A film, in (100) orientation, of Rh2Ge (about 11 Å thick, with cobalt in place of the outermost rhodium) was studied in DFT (PBEsol), where its density of states within about 0.2 eV of the Fermi energy equals 0.949 states/eV per atom, its spin polarization ratio near the Fermi energy equals -29.57 % and its max. atomic spin moment m_s equals 1.564 μ_B.
Within DD-RSH-CAM, K replacing Cs in ZrCs2Br5I (I4mm) (1 out of 8) is found to have a calculated widest DOS gap near the Fermi level E_F of 4.685 eV and a calculated ε(lowest unoccupied) − ε(highest occupied) of 4.685 eV.
The (11-20) surface plane of VZnInF6 (P312) (10.7 Å thick layer) was studied in DFT (PBEsol), where its average nearest-neighbor distance equals 1.967 Å, its slab thickness d between the centres of the outermost atoms equals 10.17 Å and its shortest interatomic distance d_min equals 1.803 Å.
Within vdW-DF2, a neutral vacant Ni site in NiLaSiN (P4/nmm) (32 atoms per supercell) is found to have a density of states within about 0.4 eV of the Fermi energy of 0.437 states/eV per atom.